DFT results

C on Si's site near the interface of SiO2 on 4H-SiC(11-20) (2.0 Å into the amorphous SiO2 from interface 2, at a site bonded to 1 C + 3 O) was studied in HSE06 (remark: one site in one model; one charge is only metastable; includes a wider rearrangement of the stack; its depth differs with its charge; this method missed its lab check), where its transition level above valence band of 4H-SiC (+2/+1) equals -0.33 eV, its transition level below conduction band of 4H-SiC (+2/+1) equals 3.46 eV, its transition level above valence band of amorphous SiO2 (+2/+1) equals 1.82 eV and its transition level below conduction band of amorphous SiO2 (+2/+1) equals 5.65 eV.